{"formula": "Rh₄NiCu₅", "sg": "P3m1", "xc": "MACE-MPA-0 (machine-learned potential)", "heat of formation [eV per atom]": 0.07}
{"formula": "CsPbCl₃", "sg": "Pm3̄m", "case": "on the lattice of CsPbBr3", "xc": "GLLB-SC", "hole eff. mass (directional harmonic avg.) [m_e]": 0.340}
{"formula": "Co₃NiAl₆", "sg": "Amm2", "xc": "HSE", "net magnetization [μB per atom]": 0.31}
{"formula": "Pt2Mo-type VNi₂", "case": "+2.4% biaxial strain in the (001) plane", "xc": "LDA", "density of electronic states g(E) within roughly 0.2 eV on either side of the Fermi level [states/eV per atom]": 0.934, "⟨v_F⟩ [10⁵ m/s]": 3.298}
{"formula": "Cr8Co", "sg": "I4/mmm", "case": "+1.5% biaxial strain in the (001) plane", "xc": "MACE-MPA-0 (machine-learned potential)", "strain energy E_s [meV/atom]": 6.324, "mean in-plane stress (negative in compression) [GPa]": 5.771}
{"formula": "CoAg₂Cu", "sg": "P4/mmm", "case": "on the lattice of CoPt2Cu", "xc": "rSCAN", "net magnetization [μB per atom]": 0.46}
{"formula": "TaNbN₂", "sg": "P3̄m1", "case": "+1.5% biaxial strain in the (11-20) plane", "xc": "HSE", "theoretical energy gap [eV]": 0.00}
{"formula": "Sc₅RhZn₄", "sg": "P4/mmm", "xc": "GGA-PBEsol", "density of electronic states g(E) within roughly 0.2 eV on either side of the Fermi level [states/eV per atom]": 0.854}